Computed values

Q: What does PBE0-D3(BJ)//ωB97X-D3(BJ) give for the gas-phase dissociative ionization e⁻ + GaMe(NCO) → Ga(NCO)⁺ + CH3 + 2 e⁻ (remark: not checked against measurements)?
A: The thermochemical threshold Eth(0 K) is 10.69 eV.